Calculated properties

* amorphous SiO2 surface bearing 4.1 OH groups per nm², reaction O-H* + Ru(dmpd)2 → O-Ru(dmpd)* + Hdmpd (Ru(dmpd)2 = bis(2,4-dimethylpentadienyl)ruthenium) at a full inhibitor layer of (dimethylamino)trimethylsilane (bound by SiMe3(NMe2) + H* → SiC3H9* + C2H7N; 2.8 per nm²), 1.45 nm² supercell, gas pressure 10 Pa: transition-state theory on rev-vdW-DF2//r2SCAN+rVV10 (remark: not checked against measurements; from a constrained structure, not a true saddle; one patch of a glass that a learned potential made; the final products' energy is unknown; the slab has a lower form; with estimated vibrations) log10 of the net rate per site in s⁻¹, ignoring competing reactions (150 °C) -37.1, log10 of the net rate per site in s⁻¹, ignoring competing reactions (250 °C) -30.3, log10 of the net rate per site in s⁻¹, ignoring competing reactions (350 °C) -25.7